Computed values

When Sn_{In} in Ag₅ZnIn (P4/mmm, #123) (substitution level 1/4) is calculated with DFT-PBEsol, the density of states within about 0.4 eV of the Fermi energy is 0.338 states/eV per atom.

When Rb₄O₈ICl₃ (Imm2, #44) is calculated with MACE-MPA-0 (machine-learned potential), the ΔEf is -0.89 eV per atom.

When the (100) facet of Ir₈Cu (I4/mmm, #139) (film thickness 12.1 Å) is calculated with BEEF-vdW (remark: doubtful: it includes the strain energy of another functional's geometry), the γ_surf is 2.86 J m⁻².

When Co substituting for Mg in wurtzite MgTe (P63mc) (1 in 24) is calculated with DFT (LDA) (remark: doubtful), the computed widest band gap in the vicinity of the Fermi level is 1.169 eV. In the lab, undoped MgTe (β, wurtzite, P63mc) shows a band gap of 3.49 eV (direct).

When a neutral Sr vacancy in Sr2HfSnO6 (P21/c) (40-atom cell) is calculated with DFT (LDA) (remark: doubtful: the moment doesn't fit the electron count, so bands are partly filled on this k-mesh), the total magnetization of the cell is 1.697 μ_B and the largest local magnetic moment (spin contribution) is 0.144 μ_B.

When Mg3Rh2Cu (P4/mmm) is calculated with DFT-PBEsol, the atomic volume is 14.8 Å³/atom.

We ran hybrid DFT (HSE06) on AlB₂As₃ (I4̄m2, #119) and found that its computed direct gap Eg,dir is 1.440 eV.

When the (010) facet of La₃Pd₃Ge (Imm2, #44) (film thickness 4.3 Å) is calculated with r2SCAN+SOC, the density of states within about 0.2 eV of the Fermi energy is 0.795 states/eV per atom.

We ran DFT (LDA) on a slab model of the (112̄0) surface of Zr₄CSb₂As (film thickness ~7 Å) and found that its density of states within about 0.2 eV of the Fermi energy is 0.630 states/eV per atom.

When neutral V_{Ga} (site 4 of 6) in Ga₆Al₂N₃As₅ (P1, #1) (supercell of 32 atoms) is calculated with DFT (r2SCAN), the average displacement of first-nearest-neighbor atoms away from the defect site is -0.312 Å and the maximum host-atom displacement Δr_max is 1.296 Å.

When a slab model of the (110) surface of CaY₂Ru (around 10 Å in thickness, indices relative to the ordered structure's axes, outermost Ca exchanged for Mg) is calculated with vdW-DF3-opt1, the E_vac − EF is 3.48 eV.

We ran DFT-PBEsol on Ga₅Al₂N₅As₂ (Cm, #8) and found that its density of states within about 0.4 eV of the Fermi energy is 0.086 states/eV per atom.

We ran DFT (r2SCAN) on the (100) surface of Zr2WSi2 (P4/mbm) (6.7 Å film) and found that its E_vac − EF is 3.88 eV.

We ran r2SCAN+D3(BJ) on AtCl3 (Cmc21) (remark: doubtful: it relaxed to a cell whose proportions differ from the given one's by over 8%) and found that its atomic volume is 31.6 Å³/atom.

We ran r2SCAN+SOC on the (101̄0) facet of NbMoSi (P6̄2m, #189) (film thickness 17.9 Å) and found that its density of states within about 0.2 eV of the Fermi energy is 0.480 states/eV per atom.

We ran DFT (r2SCAN) on neutral Ni_{Pd} in IrPdNi₂Si₂ (P4mm, #99) (supercell of 24 atoms) and found that its density of states within about 0.4 eV of the Fermi energy is 0.380 states/eV per atom.

When the (010) facet of beta-SrHN (film thickness 3.9 Å) is calculated with DFT (LDA), the valence band maximum below the vacuum level is 2.96 eV.

We ran DFT-PBEsol on Au₂HgSiSTe₃ (Cm, #8) and found that its mean Te–neighbor distance (4 nearest neighbors) is 2.723 Å.

When the (110) facet of LaYAuZn (P4mm, #99) (film thickness 5.1 Å) is calculated with DFT-PBEsol (remark: doubtful), the density of states within about 0.2 eV of the Fermi energy is 1.171 states/eV per atom.

We ran DFT (r2SCAN) on the (110) facet of Ba₂Zr₃O₈ (C2/m, #12) (film thickness 17.2 Å) and found that its γ_surf is 0.89 J m⁻².

We ran DFT (r2SCAN) on neutral V_{Pt} (next to 6 Al and 3 Hf) in HfPtAl (P31m, #157) (supercell of 27 atoms) and found that its average displacement of first-nearest-neighbor atoms away from the defect site is -0.096 Å and its maximum host-atom displacement Δr_max is 0.336 Å.

We ran DFT (LDA) on neutral V_{P} (site 2 of 5) in In₇GaP₅As₃ (P3m1, #156) (supercell of 48 atoms) (remark: doubtful) and found that its total magnetization of the cell is 0.000 μ_B and its largest local magnetic moment (spin contribution) is 0.000 μ_B.

When neutral Cu_{Al} in CrCuAl₂ (P4/mmm, #123) (supercell of 32 atoms) is calculated with hybrid DFT (HSE06), the density of states within about 0.4 eV of the Fermi energy is 0.322 states/eV per atom, the DOS spin polarization near EF is 9.65 %, the total magnetization of the cell is 26.11 μ_B and the largest local magnetic moment (spin contribution) is 3.388 μ_B.

We ran r2SCAN+D3(BJ) on the (110) facet of Zr₂NbAg (P4/mmm, #123) (film thickness 7.2 Å) and found that its density of states within about 0.2 eV of the Fermi energy is 1.394 states/eV per atom.